[DFT-PBEsol] molybdenum on the Sc sublattice at the Σ5 (210)[001] symmetric tilt grain boundary in L1₂-ordered Al₃Sc, solute coverage 0.89 atoms/nm² (remark: not checked against measurements): segregation energy relative to the equivalent site in bulk Al₃Sc (negative if bound), most stable site = -0.39 eV